First-principles data

Q: What does r2SCAN molecular dynamics give for the recoil ejection of Hf(NH3) from the surface of aminated monoclinic HfO2(001), with 3.8 bridging NH2 and 3.8 bridging OH per nm², then modified (added HF: 0.9 per nm²) (single-trajectory MD, 19.27 eV recoil of the whole Hf(NH<sub>3</sub>) group along the outward surface normal, 5 Hf-O and 1 Hf-F bonds to the surface, Hf 2.72 Å below the highest atom, 1.06 nm² cell, 0 K, departing fragment including ligands taken along by the kicked atoms and excluding any that broke off) (remark: may be off, as the trajectory didn't conserve energy well)?
A: The spin moment integrated in the departing fragment's atomic spheres at 130.3 fs is 0.00 μ_B, the spin moment integrated in the departing fragment's atomic spheres at 161.8 fs is 0.00 μ_B, the spin moment integrated in the departing fragment's atomic spheres at 196.3 fs is 0.00 μ_B, the spin moment integrated in the departing fragment's atomic spheres at 241.3 fs is 0.00 μ_B, the spin moment integrated in the departing fragment's atomic spheres at 292.3 fs is 0.00 μ_B and the spin moment integrated in the departing fragment's atomic spheres at 347.8 fs is 0.00 μ_B.